Calculated properties

Task: estimate the RPBE result for ZrPtSi4 (Amm2).
Answer: mean density of states in a window of roughly ±0.2 eV centred on EF 0.464 states/eV per atom

Task: estimate the GFN1-xTB (tight binding) result for Si₅C₃Ge₂ (Imm2, orthorhombic) (remark: doubtful: it relaxed to a cell whose proportions differ from the given one's by over 8%).
Answer: mean density of states in a window of roughly ±0.2 eV centred on EF 0.250 states/eV per atom